{"formula": "surface reaction NH3* + F* ⟶ NH2* + HF* on the Ir(111) slab", "xc": "r²SCAN+rVV10//rev-vdW-DF2", "remark": "the same calculation in rev-vdW-DF2 missed its lab check; a lower minimum lies just before the saddle", "barrier height from the separately adsorbed reactants [eV]": 0.97}